compound; symmetry; system; functional; remark; energy relative to wurtzite [meV/atom]
GaN; P63/mmc; started as NiAs type; PET-OMAD-S (machine-learned potential); -; 569.8
rock-salt InN; Fm-3m; -; revPBE; doubtful: it includes the strain energy of another functional's geometry; 229.7
cubic BN (boron nitride); F4̄3m; -; r2SCAN meta-GGA; doubtful: it includes the strain energy of another functional's geometry; -19.13
hexagonal AlN (aluminum nitride); P6₃/mmc; NiAs-type before relaxation; PET-OMat-S+D3(BJ) (machine-learned potential); -; 269.6
zinc-blende cadmium sulfide; F4̄3m; -; DFT-LDA; doubtful: it includes the strain energy of another functional's geometry; 0.63
body-centered tetragonal zinc oxide; -; -; RPBE; -; 14.71
zinc-blende cadmium telluride; -; -; PBE+D3(BJ); -; -3.98
tetragonal MgO (magnesium oxide); P4₂/mnm; -; DFT (PBEsol); -; 26.42
rock-salt zinc selenide; -; -; DFT-LDA; doubtful: it includes the strain energy of another functional's geometry; 250.7
gamma-copper(I) chloride; -; starting from the zincblende phase; DFT (PBEsol); -; -0.71
rhombohedral GaP (gallium phosphide); R3̄m; -; DFT-LDA; -; 114.7
AlP; P-6m2; -; GFN1-xTB (tight binding); -; 324.1
zinc-blende ZnS; -; -; DFT (PBE); -; -2.95
wurtzite MgTe; P63mc; started as Cmc21; PET-OMat-S+D3(BJ) (machine-learned potential); -; 0.11
rhombohedral ZnTe (zinc telluride); R3m; -; r2SCAN+D3(BJ); doubtful: it includes the strain energy of another functional's geometry; -5.65
hexagonal BP (boron phosphide); P6₃/mmc; -; PET-OMat-S (machine-learned potential); -; 1222